Calculated properties

Compound & Space group & Case & Theory & Atomic volume [Å³/atom] \\
\hline
BaCa4Cd & P4/mmm & +3% biaxial strain in the (001) plane & AM05 & 37.9 \\
Lu$_3$ZrO & No. 221 & - & DFT-LDA & 19.4 \\
TiPtS3Se & P3m1 & +1.6% biaxial strain in the (0001) plane & rVV10 & 20.7 \\
Ca$_2$Rh$_3$Ni & No. 166 & - & GGA-PBEsol & 16.6 \\